DFT results

Task: estimate the LDA result for an I atom occupying a Br lattice site (I(Br)) in ordered LiCl0.6Br0.4 [R-3m] (1 out of 8).
Answer: a 3.651 Å, c lattice constant 44.51 Å, average distance from the dopant site to its 6 nearest neighbors 2.739 Å and lattice volume change on a per-atom basis 1.861 %